r2SCAN run on BaAg₂In₃ (C2/m) finished: average Bader charge of Ba = 1.27 e, average Bader charge of Ag = -0.60 e, average Bader charge of In = -0.03 e
r2SCAN+rVV10 run on Sr₃Al₂P₄ (Pnnm) finished: average Bader charge of Sr = 1.43 e, average Bader charge of Al = 2.10 e, average Bader charge of P = -2.13 e
r2SCAN run on Sc₄Pt₂Cu (R3̄m) finished: average Bader charge of Sc = 1.56 e, average Bader charge of Pt = -2.67 e, average Bader charge of Cu = -0.92 e
r2SCAN+rVV10 run on Na₂Y₂ZrSe₆ (C2/m) finished: average Bader charge of Na = 0.86 e, average Bader charge of Y = 1.95 e, average Bader charge of Zr = 2.10 e, average Bader charge of Se = -1.29 e
r2SCAN run on Dy₃Pd₂Ga₉ (Immm) finished: average Bader charge of Dy = 1.51 e, average Bader charge of Pd = -0.83 e, average Bader charge of Ga = -0.32 e
r2SCAN run on gadolinium tantalate (Cmc2₁) finished: average Bader charge of Gd = 2.23 e, average Bader charge of Ta = 3.03 e, average Bader charge of O = -1.31 e
r2SCAN run on Pd₂Ag₃ (P2₁/m) finished: average Bader charge of Pd = -0.13 e, average Bader charge of Ag = 0.09 e
r2SCAN run on Sc₅Mg₅Ag₂ (C2/m) finished: average Bader charge of Sc = 1.04 e, average Bader charge of Mg = 0.28 e, average Bader charge of Ag = -3.29 e
r2SCAN run on Ba₂LaF₇ (P2₁/c) finished: average Bader charge of Ba = 1.73 e, average Bader charge of La = 2.36 e, average Bader charge of F = -0.83 e
r2SCAN+rVV10 run on CsAgUTe₃ (Cmcm) finished: average Bader charge of Cs = 0.77 e, average Bader charge of Ag = 0.02 e, average Bader charge of U = 1.79 e, average Bader charge of Te = -0.86 e
r2SCAN run on HfZrCu (Cmcm) finished: average Bader charge of Hf = 0.34 e, average Bader charge of Zr = 0.90 e, average Bader charge of Cu = -1.24 e
r2SCAN+U run on Cs₂WBrF₆ (C2/m) finished: average Bader charge of Cs = 0.91 e, average Bader charge of W = 3.18 e, average Bader charge of Br = -0.82 e, average Bader charge of F = -0.70 e